formula	space group	system	functional	remark	result
paratellurite (tellurium dioxide)	-	Ru in an interstitial position	HSE06	this charge state isn't settled	shortest Ru–O bond length, q = +5 1.74 Å; shortest Ru–O bond length, q = +4 1.89 Å; shortest Ru–O bond length, q = +3 1.93 Å; shortest Ru–O bond length, q = +2 1.99 Å; shortest Ru–O bond length, q = 0 2.06 Å; shortest Ru–O bond length, q = -2 1.94 Å
rutile titania	P4_2/mnm	substitutional Ru impurity at the Ti site	DD-RSH-CAM	-	shortest Ru–O bond length, q = 0 1.95 Å; ruthenium displacement from the lattice site in the 0 charge state 0.00 Å; shortest Ru–O bond length, q = -1 2.01 Å; ruthenium displacement from the lattice site in the -1 charge state 0.00 Å; shortest Ru–O bond length, q = -2 2.06 Å; ruthenium displacement from the lattice site in the -2 charge state 0.00 Å
rhombohedral LAO	R-3c	substitutional Ru impurity at the Al site	HSE06	-	shortest Ru–O bond length, q = -1 2.06 Å; ruthenium displacement from the lattice site in the -1 charge state 0.00 Å
PZT 50/50	R3m	Ru in an interstitial position	HSE06	this charge state isn't settled	shortest Ru–O bond length, q = +6 1.87 Å; shortest Ru–O bond length, q = +5 1.90 Å; shortest Ru–O bond length, q = +4 1.90 Å; shortest Ru–O bond length, q = +3 2.03 Å; shortest Ru–O bond length, q = +2 2.10 Å; shortest Ru–O bond length, q = +1 2.12 Å
ceria (cerium dioxide)	Fm-3m	Ru in an interstitial position	HSE06	this charge state isn't settled	shortest Ru–O bond length, q = +4 2.12 Å; shortest Ru–O bond length, q = +3 2.10 Å; shortest Ru–O bond length, q = +2 2.10 Å
ferroelectric LN	R3c	substitutional Ru impurity at the Li site	HSE06	this charge state isn't settled	shortest Ru–O bond length, q = +7 1.74 Å; ruthenium displacement from the lattice site in the +7 charge state 0.18 Å; shortest Ru–O bond length, q = +6 1.72 Å; ruthenium displacement from the lattice site in the +6 charge state 0.17 Å; shortest Ru–O bond length, q = +5 1.79 Å; ruthenium displacement from the lattice site in the +5 charge state 0.17 Å
rhombohedral yttrium oxyfluoride	R-3m	substitutional Ru impurity at the Y site	HSE06	-	shortest Ru–O bond length, q = 0 1.89 Å; ruthenium displacement from the lattice site in the 0 charge state 0.85 Å; shortest Ru–O bond length, q = -1 1.95 Å; ruthenium displacement from the lattice site in the -1 charge state 1.02 Å; shortest Ru–O bond length, q = -2 2.03 Å; ruthenium displacement from the lattice site in the -2 charge state 1.11 Å
ZrO2	Pca21	Ru on Zr's site	HSE06	-	shortest Ru–O bond length, q = +3 1.69 Å; ruthenium displacement from the lattice site in the +3 charge state 0.29 Å; shortest Ru–O bond length, q = +2 1.75 Å; ruthenium displacement from the lattice site in the +2 charge state 0.27 Å; shortest Ru–O bond length, q = +1 1.87 Å; ruthenium displacement from the lattice site in the +1 charge state 0.31 Å